DFT results

K$_2$AuAs (space group Cmcm); r2SCAN; density 4.93 g/cc; E$_{compound}$ − E$_{competing}$ phases -56 meV/atom; cohesive energy E$_c$ 2.63 eV/atom
CuGa (space group Cmcm); r²SCAN+rVV10; density 8.12 g/cc; cohesive energy E$_c$ 3.60 eV/atom; DOS(E$_F$) 0.254 per eV per atom
MAX-phase CGaTi$_2$; r2SCAN; density 5.41 g/cc; E$_{compound}$ − E$_{competing}$ phases -18 meV/atom; cohesive energy E$_c$ 5.81 eV/atom; DOS(E$_F$) 0.31 per eV per atom
C$_5$NiSc$_2$Zr$_2$ (space group Cm); r2SCAN; density 5.33 g/cc; cohesive energy E$_c$ 6.84 eV/atom; DOS(E$_F$) 0.24 per eV per atom
ordered PbBr$_{0.5}$Cl$_{1.5}$ (space group Pmc2$_1$); r²SCAN+rVV10; density 5.55 g/cc; E$_{compound}$ − E$_{competing}$ phases 39 meV/atom; cohesive energy E$_c$ 3.27 eV/atom
Hf3V3Ga2B (space group P-62m); r2SCAN; density 9.92 g/cc; E$_{compound}$ − E$_{competing}$ phases 58 meV/atom; cohesive energy E$_c$ 5.46 eV/atom; DOS(E$_F$) 0.30 per eV per atom
Zr3Ni3Bi4 (space group I-43d); r2SCAN; density 10.58 g/cc; E$_{compound}$ − E$_{competing}$ phases 65 meV/atom; cohesive energy E$_c$ 4.39 eV/atom
AgFr$_2$Se$_4$Ta (space group C2); r²SCAN+rVV10; density 6.12 g/cc; E$_{compound}$ − E$_{competing}$ phases -20 meV/atom
GdLu$_3$O$_6$ (space group R3); PBE; density 9.03 g/cc; E$_{compound}$ − E$_{competing}$ phases 49 meV/atom; cohesive energy E$_c$ 6.95 eV/atom
Li2Ba (space group Imma); r2SCAN; density 2.26 g/cc; cohesive energy E$_c$ 1.72 eV/atom; DOS(E$_F$) 0.66 per eV per atom
Cs7Fe4As4Cl5 (space group P4/mmm); r2SCAN; density 4.56 g/cc; E$_{compound}$ − E$_{competing}$ phases 18 meV/atom; cohesive energy E$_c$ 3.38 eV/atom; DOS(E$_F$) 0.19 per eV per atom
antarcticite (CaCl$_2$·6H$_2$O); r²SCAN+D3; density 1.79 g/cc; E$_{compound}$ − E$_{competing}$ phases -2 meV/atom [measured: density = 1.68 g/cm³ (288 to 298 K)]